First-principles data

[DFT-HSE06] Li4RaSb2 in R-3m, +0.5% biaxial strain in the (0001) plane: average volume per atom = 25.7 Å³ per atom